{"formula": "Au5AgCu6", "sg": "Cmmm", "xc": "r2SCAN", "average volume of copper atoms by Bader partitioning [Å^3]": 11.2, "average volume of silver atoms by Bader partitioning [Å^3]": 15.6, "average volume of gold atoms by Bader partitioning [Å^3]": 18.3}
{"formula": "Ga2LiSbO6", "sg": "C2/c", "xc": "r2SCAN", "average volume of lithium atoms by Bader partitioning [Å^3]": 3.0, "average volume of gallium atoms by Bader partitioning [Å^3]": 8.6, "average volume of antimony atoms by Bader partitioning [Å^3]": 8.8, "average volume of oxygen atoms by Bader partitioning [Å^3]": 13.6}
{"formula": "Hf4GaAlC2", "sg": "P-6m2", "xc": "r2SCAN", "average volume of hafnium atoms by Bader partitioning [Å^3]": 13.9, "average volume of gallium atoms by Bader partitioning [Å^3]": 23.7, "average volume of aluminum atoms by Bader partitioning [Å^3]": 24.2, "average volume of carbon atoms by Bader partitioning [Å^3]": 13.8}
{"formula": "BiSc2", "sg": "P4/nmm", "xc": "r2SCAN", "average volume of scandium atoms by Bader partitioning [Å^3]": 16.1, "average volume of bismuth atoms by Bader partitioning [Å^3]": 41.5}
{"formula": "Fe5B3", "sg": "I4/mcm", "xc": "r2SCAN", "average volume of iron atoms by Bader partitioning [Å^3]": 9.4, "average volume of boron atoms by Bader partitioning [Å^3]": 8.3}
{"formula": "TaP4S5Cl5", "sg": "P-1", "xc": "r2SCAN+rVV10", "average volume of tantalum atoms by Bader partitioning [Å^3]": 11.0, "average volume of phosphorus atoms by Bader partitioning [Å^3]": 18.1, "average volume of sulfur atoms by Bader partitioning [Å^3]": 27.3, "average volume of chlorine atoms by Bader partitioning [Å^3]": 29.7}
{"formula": "La2Se5", "sg": "Cmcm", "xc": "r2SCAN+rVV10", "average volume of lanthanum atoms by Bader partitioning [Å^3]": 20.3, "average volume of selenium atoms by Bader partitioning [Å^3]": 27.6}
{"formula": "BeBrCl", "sg": "Ima2", "xc": "r2SCAN+rVV10", "average volume of beryllium atoms by Bader partitioning [Å^3]": 1.9, "average volume of bromine atoms by Bader partitioning [Å^3]": 38.2, "average volume of chlorine atoms by Bader partitioning [Å^3]": 32.4}